GaAl2B3N6 (space group P3m1, #156), +3% shear strain between [11-20] and [1-100]
functional: r2SCAN meta-GGA
lowest q = 0 optical phonon frequency ν_opt (minus sign if imaginary): 109.2 cm^-1
mean clamped-ion dielectric constant: 4.765
isotropically averaged refractive index n(λ → ∞): 2.183

barium tin titanium oxide (BaSnTi2O6) (space group Pmm2, #25)
functional: SevenNet-0 (machine-learned potential)
lowest q = 0 optical phonon frequency ν_opt (minus sign if imaginary): -91.15 cm^-1

MgCdPI (space group P3m1, #156)
functional: PBEsol+D3(BJ)
lowest q = 0 optical phonon frequency ν_opt (minus sign if imaginary): 30.34 cm^-1

ordered GaP0.25As0.5Sb0.25 (space group I-42m, #121), on the lattice of In4PAs2Sb
functional: DFT (PBE)
lowest q = 0 optical phonon frequency ν_opt (minus sign if imaginary): 80.02 cm^-1